DFT results

formula & system & method & remark & result \\
\hline
hydroxylated α-Al2O3(0001), with 15.3 bridging OH per nm², after replacing 5.1 OH per nm² by Br & 1.37 nm² cell & HSE06//r2SCAN+rVV10 & a rebuilt layer, which a real surface needn't reach & E$_{LUMO}$ − E$_{vac}$ for the upper half of the slab -2.05 eV \\
elementary step NH$_3$* + Cl* ⟶ NH$_2$* + HCl* on Cl-precovered Rh(211) at 5.6 Cl per nm² & slab area 1.07 × 10⁻¹⁴ cm² per cell & rev-vdW-DF2 & the layer rearranges into a higher form than its reference, and a lower one may exist & length of the breaking N-H bond in the transition state 1.61 Å; hydrogen-chlorine distance in the activated complex (bond being formed) 1.45 Å; ν‡ (magnitude of the imaginary frequency, fixed slab) 706 1/cm; net charge on the adsorbate at the saddle point (Bader partitioning) -0.25 e; zero-point energy contribution to the forward activation barrier -0.20 eV \\